First-principles data

SrZn3 (space group R-3m), (11-20) surface, 4.3 Å film; r2SCAN+SOC; vacuum work function: 3.4 eV
(010)-oriented monoclinic Cu-In-Ga compound CuInGa₃ surface (space group P2₁/m), 3.9 Å film; HSE06 (remark: doubtful); vacuum work function: 4.2 eV
InSnSb (space group P63mc), (11-20) surface, 8.5 Å film; HSE06; vacuum work function: 4.1 eV
(100)-oriented monoclinic Ca-Pd-Zn compound Ca₃PdZn₈ surface (space group C2/m), 13.1 Å film; EV93; vacuum work function: 2.8 eV
MgTiAu4 (space group P4/mmm), (110) surface, 4.8 Å film; HSE06; vacuum work function: 4.5 eV
WMo2O6 (space group P42/mnm), (100) surface, 4.9 Å film; HSE06; vacuum work function: 4.8 eV
tetragonal Zr₂O (zirconium oxide) (space group P4₂/mnm), (001)-oriented surface, 6.5 Å film; r²SCAN; vacuum work function: 3.2 eV
Ba-Pt-Ga compound BaPtGa₃, (100)-cut slab, about 11 Å thick, with Al for the outermost Ga; HSE06; vacuum work function: 3.6 eV
(010)-oriented orthorhombic Ti-Ru compound Ti₃Ru surface (space group Immm), 13.3 Å film; PBEsol; vacuum work function: 4.5 eV
monoclinic TaV₅C₄ (tantalum vanadium carbide) (space group C2/m), (100)-oriented surface, 6.1 Å film; WC; vacuum work function: 3.9 eV
(100)-oriented tetragonal Sr-Pd-Zn-Ga compound SrPdZnGa₂ surface (space group I4̄m2), 8.7 Å film; HSE06; vacuum work function: 3.6 eV
Hf3CoGe2 (space group Pnma), (100) surface, 10.5 Å film; r2SCAN+rVV10; vacuum work function: 4.2 eV
monoclinic AgCuS₆ (silver copper sulfide) (space group C2/m), two-dimensional (2D) nanosheet, 1 layer; HSE06+D3(BJ); vacuum work function: 5.4 eV
Nb8Ir (space group Fmmm), (001) surface, 13.7 Å film; r2SCAN+SOC; vacuum work function: 4.6 eV
(110)-oriented monoclinic Mo-Ir compound MoIr₅ surface (space group C2/m), 10.4 Å film; rev-vdW-DF2; vacuum work function: 5.6 eV
(110)-oriented tetragonal Ag-Cu-Zn compound AgCu₅Zn₄ surface (space group P4/mmm), 6.2 Å film; r2SCAN+rVV10 (remark: doubtful: the cells may differ in a second way, such as a distortion that only some of them made, so their differences needn't come from the stated change); vacuum work function: 4.7 eV
tetragonal Ru₂IrSi₃ (ruthenium iridium silicide) (space group P4/mmm), (110)-oriented surface, 10.4 Å film; r2SCAN+SOC; vacuum work function: 4.9 eV
BaCaNi (space group P21/m), (010) surface, 4.2 Å film; N12; vacuum work function: 2.3 eV
(010)-oriented monoclinic Fe-Pt-Pd-Ni compound Fe₂Pt₂PdNi surface (space group Cm), 5.7 Å film; r²SCAN; vacuum work function: 4.9 eV
hexagonal Ti₄SnBiN₂ (titanium tin bismuth nitride) (space group P6̄m2), (112̄0)-oriented surface, 8.0 Å film; HSE12; vacuum work function: 3.8 eV
(101̄0)-oriented hexagonal Mg-Rh-Pt-In compound Mg₃RhPt₂In₃ surface (space group P6̄2m), 20.0 Å film; LDA; vacuum work function: 4.3 eV
tetragonal TaRu₃Si₂ (tantalum ruthenium silicide) (space group P4/mmm), (101)-oriented surface, 11.1 Å film; EV93; vacuum work function: 3.8 eV
(100)-oriented tetragonal Sr-Ca-Zn compound SrCa₂Zn₂ surface (space group I4/mmm), 4.9 Å film; TM; vacuum work function: 2.4 eV
(112̄0)-oriented rhombohedral Ag-Cu-Ni-Sn compound AgCu₃Ni₂Sn₂ surface (space group R3̄m), 4.3 Å film; HSE06 (remark: doubtful); vacuum work function: 4.4 eV